Calculated properties

crystal  case  method  remark  result
electron-induced dipolar dissociation (DD) of an isolated W(NH₃) molecule into [NH₃]⁺ and W⁻  -  B2GP-PLYP-D3(BJ)//ωB97X-D3(BJ)  not checked against measurements  thermochemical threshold at 0 K 10.24 eV
bare (111) face of copper  H2O adsorbed on a full inhibitor layer of aniline (bound by aniline → C6H6N* + ½ H2; 5.4 per nm²), 1.48 nm² cell, gas at 10 Pa  transition-state theory on rev-vdW-DF2//r2SCAN+rVV10  r2SCAN+rVV10 missed its lab check on layers' densities and losses; the reference surface relaxed to a lower form  log10(θ) at adsorption-desorption equilibrium for the intact molecule, 250 °C, reactions ignored -12.7
reaction Co(Me-amd)* → Co(CH3NC(CH3)NCH2)* + H* on Co/Si-terminated CoSi2(110)  Me-amd: N,N'-dimethylacetamidinate  RPBE//rev-vdW-DF2  this method puts whole depositions too far uphill  ΔE_rxn (species adsorbed separately) 0.21 eV
low-k organosilicate glass (SiCOH) with a 1:3 CH3:Si ratio (Si₃₀C₁₀O₅₅H₃₀ supercell)  one H2O molecule, at one cell's bottleneck, centred 1.86 Å from the nearest atom of the undisturbed glass, closest contact H to O 1.91 Å  transition-state theory on r2SCAN+rVV10  not checked against measurements; the glass is a bond-switching model; may hold only below about 10^4 Pa; uncertain by an order of magnitude or more; a real film may be far more permeable  log10(P in mol/m/s/Pa) for the given cell, dilute-gas regime, 25 °C -12.1
Br⁻ + IrO⁺ ion-pair channel of gas-phase IrOBr under electron impact  -  CCSD(T)//ωB97X-D3(BJ)  not checked against measurements; some of this molecule's thresholds have a large triples correction; spin-contaminated  thermochemical threshold at 0 K 9.71 eV
Si(100)-(2×1) with two H per dimer, one on each dimer atom  reaction Mo(MeCp)(CO)2(NO) → Mo(CO)2(NO)* + MeCp* (opening one of the surface's Si-Si bonds; Mo(MeCp)(CO)2(NO) = dicarbonyl(methylcyclopentadienyl)(nitrosyl)molybdenum), 1.18 nm² cell  r2SCAN+rVV10  this method missed its lab check on barriers; a lower path may exist  reaction barrier from the adsorbed state 2.79 eV; saddle-point energy relative to the isolated reactants 2.22 eV
transfer of CH₂CHCH₂ from adsorbed Al(CH₂CHCH₂) to the Al/Co-terminated CoAl(110) surface, leaving Al*  -  rev-vdW-DF2  -  d(Al–C) at the transition state for the bond being cleaved 2.93 Å; imaginary frequency of the transition state (magnitude, rigid slab) 51 cm^-1; net atomic Bader charges summed over the adsorbate in the transition state 0.15 e; ΔE_ZPE‡ for the forward reaction 0.00 eV
gas-phase reaction Co(MeCp)(CO)2 + H2 → CoH(CO)2 + MeCpH  -  ωB97M(2)//PBE0-D3(BJ)  not checked against measurements; the saddle lies below the separated products; the products need a change of spin; oxidative addition wasn't searched  enthalpy of activation at 298 K (one step, relative to separated reactants) 181.9 kJ mol⁻¹